DFT results

isolated F⁰–Na⁰ atom pair, spin treatment: unrestricted, state: lowest found / scalar-relativistic r2SCAN (remark: spin-contaminated, so the true ground state's may differ) / number of spin-up minus spin-down electrons with the atoms 0.125 Å apart: 0.00 / number of spin-up minus spin-down electrons with the atoms 0.25 Å apart: 0.00 / number of spin-up minus spin-down electrons with the atoms 0.35 Å apart: 0.00 / number of spin-up minus spin-down electrons with the atoms 1 Å apart: 0.00
an isolated pair of neutral Br and Sn atoms, lowest electronic state found, spin-unrestricted / scalar-relativistic r2SCAN (remark: spin-contaminated, so the true ground state's may differ) / number of spin-up minus spin-down electrons with the atoms 0.45 Å apart: 1
isolated He⁰–O⁰ atom pair, spin treatment: unrestricted, state: lowest found / scalar-relativistic ωB97M-V (remark: unlike r2SCAN's) / number of spin-up minus spin-down electrons with the atoms 1.3 Å apart: 0.00
isolated Ti⁰–Pd⁰ atom pair, spin treatment: unrestricted, state: lowest found / scalar-relativistic Hartree-Fock (remark: unlike r2SCAN's) / number of spin-up minus spin-down electrons with the atoms 0.45 Å apart: 2 / number of spin-up minus spin-down electrons with the atoms 0.5 Å apart: 4 / number of spin-up minus spin-down electrons with the atoms 0.6 Å apart: 4
isolated P⁰–Ba⁰ atom pair, spin treatment: unrestricted, state: lowest found / scalar-relativistic ωB97M-V (remark: unlike r2SCAN's) / number of spin-up minus spin-down electrons with the atoms 0.25 Å apart: 5 / number of spin-up minus spin-down electrons with the atoms 1 Å apart: 1
isolated Zr⁰–Cd⁰ atom pair, spin treatment: unrestricted, state: lowest found / scalar-relativistic LDA (remark: unlike r2SCAN's) / number of spin-up minus spin-down electrons with the atoms 0.5 Å apart: 4
isolated Mn⁰–Bi⁰ atom pair, spin treatment: unrestricted, state: lowest found / scalar-relativistic r2SCAN / number of spin-up minus spin-down electrons with the atoms 0.8 Å apart: 2 / number of spin-up minus spin-down electrons with the atoms 0.9 Å apart: 2 / number of spin-up minus spin-down electrons with the atoms 1 Å apart: 2 / number of spin-up minus spin-down electrons with the atoms 1.1 Å apart: 2 / number of spin-up minus spin-down electrons with the atoms 1.2 Å apart: 4 / number of spin-up minus spin-down electrons with the atoms 1.3 Å apart: 4
isolated Ar⁰–W⁰ atom pair, spin treatment: unrestricted, state: lowest found / scalar-relativistic ωB97M-V (remark: unlike r2SCAN's) / number of spin-up minus spin-down electrons with the atoms 1.2 Å apart: 0.00 / number of spin-up minus spin-down electrons with the atoms 2.2 Å apart: 4 / number of spin-up minus spin-down electrons with the atoms 2.4 Å apart: 4
isolated Cs⁰–La⁰ atom pair, spin treatment: unrestricted, state: lowest found / scalar-relativistic ωB97M-V (remark: unlike r2SCAN's) / number of spin-up minus spin-down electrons with the atoms 2.8 Å apart: 2 / number of spin-up minus spin-down electrons with the atoms 3 Å apart: 2
isolated Kr⁰–Pb⁰ atom pair, spin treatment: unrestricted, state: lowest found / scalar-relativistic r2SCAN / number of spin-up minus spin-down electrons with the atoms 1.4 Å apart: 2 / number of spin-up minus spin-down electrons with the atoms 1.5 Å apart: 2 / number of spin-up minus spin-down electrons with the atoms 1.6 Å apart: 2 / number of spin-up minus spin-down electrons with the atoms 1.8 Å apart: 2 / number of spin-up minus spin-down electrons with the atoms 2 Å apart: 2 / number of spin-up minus spin-down electrons with the atoms 2.2 Å apart: 2
isolated S⁰–Sn⁰ atom pair, spin treatment: unrestricted, state: lowest found / scalar-relativistic r2SCAN / number of spin-up minus spin-down electrons with the atoms 1.2 Å apart: 0.00 / number of spin-up minus spin-down electrons with the atoms 1.3 Å apart: 0.00 / number of spin-up minus spin-down electrons with the atoms 1.4 Å apart: 0.00 / number of spin-up minus spin-down electrons with the atoms 1.5 Å apart: 0.00 / number of spin-up minus spin-down electrons with the atoms 1.6 Å apart: 0.00 / number of spin-up minus spin-down electrons with the atoms 1.8 Å apart: 0.00
isolated Sc⁰–Bi⁰ atom pair, spin treatment: unrestricted, state: lowest found / scalar-relativistic Hartree-Fock (remark: unlike r2SCAN's) / number of spin-up minus spin-down electrons with the atoms 1.8 Å apart: 2 / number of spin-up minus spin-down electrons with the atoms 2 Å apart: 2
isolated Si⁰–V⁰ atom pair, spin treatment: unrestricted, state: lowest found / scalar-relativistic r2SCAN / number of spin-up minus spin-down electrons with the atoms 0.15 Å apart: 1 / number of spin-up minus spin-down electrons with the atoms 0.2 Å apart: 1 / number of spin-up minus spin-down electrons with the atoms 0.25 Å apart: 1 / number of spin-up minus spin-down electrons with the atoms 0.3 Å apart: 3 / number of spin-up minus spin-down electrons with the atoms 0.35 Å apart: 3 / number of spin-up minus spin-down electrons with the atoms 0.4 Å apart: 1
isolated Sc⁰–Cs⁰ atom pair, spin treatment: unrestricted, state: lowest found / scalar-relativistic r2SCAN / number of spin-up minus spin-down electrons with the atoms 1.3 Å apart: 4 / number of spin-up minus spin-down electrons with the atoms 1.4 Å apart: 4 / number of spin-up minus spin-down electrons with the atoms 1.6 Å apart: 2 / number of spin-up minus spin-down electrons with the atoms 1.8 Å apart: 2 / number of spin-up minus spin-down electrons with the atoms 2 Å apart: 2 / number of spin-up minus spin-down electrons with the atoms 2.2 Å apart: 2
isolated Li⁰–In⁰ atom pair, spin treatment: unrestricted, state: lowest found / scalar-relativistic r2SCAN / number of spin-up minus spin-down electrons with the atoms 0.35 Å apart: 2 / number of spin-up minus spin-down electrons with the atoms 0.4 Å apart: 2 / number of spin-up minus spin-down electrons with the atoms 0.45 Å apart: 2 / number of spin-up minus spin-down electrons with the atoms 0.5 Å apart: 2 / number of spin-up minus spin-down electrons with the atoms 0.6 Å apart: 2 / number of spin-up minus spin-down electrons with the atoms 0.7 Å apart: 2
an isolated pair of neutral Pd and Au atoms, lowest electronic state found, spin-unrestricted / scalar-relativistic r2SCAN / number of spin-up minus spin-down electrons with the atoms 2 Å apart: 1 / number of spin-up minus spin-down electrons with the atoms 2.2 Å apart: 1 / number of spin-up minus spin-down electrons with the atoms 2.4 Å apart: 1
homonuclear pair of neutral cadmium atoms in isolation, spin treatment: unrestricted, state: lowest found / scalar-relativistic r2SCAN / number of spin-up minus spin-down electrons with the atoms 0.35 Å apart: 4 / number of spin-up minus spin-down electrons with the atoms 0.4 Å apart: 2 / number of spin-up minus spin-down electrons with the atoms 0.45 Å apart: 0.00 / number of spin-up minus spin-down electrons with the atoms 0.5 Å apart: 6 / number of spin-up minus spin-down electrons with the atoms 0.7 Å apart: 2 / number of spin-up minus spin-down electrons with the atoms 0.8 Å apart: 2
isolated Mg⁰–Cr⁰ atom pair, spin treatment: unrestricted, state: lowest found / scalar-relativistic LDA (remark: unlike r2SCAN's) / number of spin-up minus spin-down electrons with the atoms 1.1 Å apart: 2 / number of spin-up minus spin-down electrons with the atoms 1.3 Å apart: 2 / number of spin-up minus spin-down electrons with the atoms 1.6 Å apart: 4
isolated Na⁰–Cs⁰ atom pair, spin treatment: unrestricted, state: lowest found / scalar-relativistic LDA (remark: unlike r2SCAN's) / number of spin-up minus spin-down electrons with the atoms 0.45 Å apart: 2
an isolated pair of neutral C and Rh atoms, lowest electronic state found, spin-unrestricted / scalar-relativistic r2SCAN / number of spin-up minus spin-down electrons with the atoms 0.15 Å apart: 3 / number of spin-up minus spin-down electrons with the atoms 0.2 Å apart: 1 / number of spin-up minus spin-down electrons with the atoms 0.25 Å apart: 1 / number of spin-up minus spin-down electrons with the atoms 0.3 Å apart: 1 / number of spin-up minus spin-down electrons with the atoms 0.35 Å apart: 1 / number of spin-up minus spin-down electrons with the atoms 0.4 Å apart: 1
isolated Mg⁰–Zn⁰ atom pair, spin treatment: unrestricted, state: lowest found / scalar-relativistic r2SCAN / number of spin-up minus spin-down electrons with the atoms 2 Å apart: 0.00 / number of spin-up minus spin-down electrons with the atoms 2.2 Å apart: 0.00 / number of spin-up minus spin-down electrons with the atoms 2.4 Å apart: 0.00 / number of spin-up minus spin-down electrons with the atoms 2.6 Å apart: 0.00 / number of spin-up minus spin-down electrons with the atoms 2.8 Å apart: 0.00 / number of spin-up minus spin-down electrons with the atoms 3 Å apart: 0.00
an isolated pair of neutral Mo and Rh atoms, lowest electronic state found, spin-unrestricted / scalar-relativistic CCSD(T) (remark: unlike r2SCAN's) / number of spin-up minus spin-down electrons with the atoms 0.45 Å apart: 3
isolated Br⁰–Lu⁰ atom pair, spin treatment: unrestricted, state: lowest found / scalar-relativistic r2SCAN / number of spin-up minus spin-down electrons with the atoms 0.8 Å apart: 0.00 / number of spin-up minus spin-down electrons with the atoms 0.9 Å apart: 2 / number of spin-up minus spin-down electrons with the atoms 1.3 Å apart: 2 / number of spin-up minus spin-down electrons with the atoms 1.4 Å apart: 0.00 / number of spin-up minus spin-down electrons with the atoms 1.5 Å apart: 0.00 / number of spin-up minus spin-down electrons with the atoms 1.6 Å apart: 0.00
isolated Ne⁰–Nb⁰ atom pair, spin treatment: unrestricted, state: lowest found / scalar-relativistic PBE0 (remark: unlike r2SCAN's) / number of spin-up minus spin-down electrons with the atoms 1.4 Å apart: 3
isolated Cl⁰–Mo⁰ atom pair, spin treatment: unrestricted, state: lowest found / scalar-relativistic r2SCAN / number of spin-up minus spin-down electrons with the atoms 2 Å apart: 5
an isolated pair of neutral Be and Pd atoms, lowest electronic state found, spin-unrestricted / scalar-relativistic r2SCAN / number of spin-up minus spin-down electrons with the atoms 0.125 Å apart: 2 / number of spin-up minus spin-down electrons with the atoms 0.15 Å apart: 2 / number of spin-up minus spin-down electrons with the atoms 0.2 Å apart: 2 / number of spin-up minus spin-down electrons with the atoms 0.25 Å apart: 0.00 / number of spin-up minus spin-down electrons with the atoms 0.3 Å apart: 0.00 / number of spin-up minus spin-down electrons with the atoms 0.35 Å apart: 0.00
isolated Nb⁰–Tc⁰ atom pair, spin treatment: unrestricted, state: lowest found / scalar-relativistic ωB97M-V (remark: unlike r2SCAN's) / number of spin-up minus spin-down electrons with the atoms 0.3 Å apart: 0.00 / number of spin-up minus spin-down electrons with the atoms 0.4 Å apart: 2 / number of spin-up minus spin-down electrons with the atoms 0.5 Å apart: 0.00 / number of spin-up minus spin-down electrons with the atoms 0.6 Å apart: 0.00 / number of spin-up minus spin-down electrons with the atoms 0.7 Å apart: 0.00
an isolated pair of neutral N and Sc atoms, lowest electronic state found, spin-unrestricted / scalar-relativistic MP2 (remark: less sure, as one determinant describes the pair poorly; unlike r2SCAN's) / number of spin-up minus spin-down electrons with the atoms 0.9 Å apart: 2
isolated Rh⁰–Ta⁰ atom pair, spin treatment: unrestricted, state: lowest found / scalar-relativistic r2SCAN / number of spin-up minus spin-down electrons with the atoms 1 Å apart: 2 / number of spin-up minus spin-down electrons with the atoms 1.1 Å apart: 2 / number of spin-up minus spin-down electrons with the atoms 1.3 Å apart: 2 / number of spin-up minus spin-down electrons with the atoms 1.4 Å apart: 2 / number of spin-up minus spin-down electrons with the atoms 1.5 Å apart: 2 / number of spin-up minus spin-down electrons with the atoms 1.6 Å apart: 2
isolated Br⁰–Ag⁰ atom pair, spin treatment: unrestricted, state: lowest found / scalar-relativistic r2SCAN / number of spin-up minus spin-down electrons with the atoms 0.9 Å apart: 0.00 / number of spin-up minus spin-down electrons with the atoms 1 Å apart: 0.00 / number of spin-up minus spin-down electrons with the atoms 1.1 Å apart: 0.00 / number of spin-up minus spin-down electrons with the atoms 1.2 Å apart: 0.00 / number of spin-up minus spin-down electrons with the atoms 1.3 Å apart: 0.00 / number of spin-up minus spin-down electrons with the atoms 1.4 Å apart: 0.00
homonuclear pair of neutral platinum atoms in isolation, spin treatment: unrestricted, state: lowest found / scalar-relativistic r2SCAN / number of spin-up minus spin-down electrons with the atoms 0.45 Å apart: 2 / number of spin-up minus spin-down electrons with the atoms 0.5 Å apart: 0.00 / number of spin-up minus spin-down electrons with the atoms 0.8 Å apart: 2 / number of spin-up minus spin-down electrons with the atoms 0.9 Å apart: 2 / number of spin-up minus spin-down electrons with the atoms 1 Å apart: 2 / number of spin-up minus spin-down electrons with the atoms 1.1 Å apart: 2
isolated P⁰–Hf⁰ atom pair, spin treatment: unrestricted, state: lowest found / scalar-relativistic Hartree-Fock (remark: unlike r2SCAN's) / number of spin-up minus spin-down electrons with the atoms 0.25 Å apart: 3 / number of spin-up minus spin-down electrons with the atoms 0.9 Å apart: 3 / number of spin-up minus spin-down electrons with the atoms 1.3 Å apart: 3 / number of spin-up minus spin-down electrons with the atoms 1.4 Å apart: 3